Computed values

Fe2Ni3(001) slab (No. 71), 19.0 Å slab by PBE -> average distance from each atom to its closest neighbor 2.478 Å, separation of the film's two opposite outermost atomic planes 17.61 Å, minimum atomic pair distance r_min 2.454 Å
iron carbide (Fe3C) (No. 62), Co dopant on a Fe site (13-fold site), 1 of 24 replaced by PBEsol -> substitution energy E_sub 0.05 eV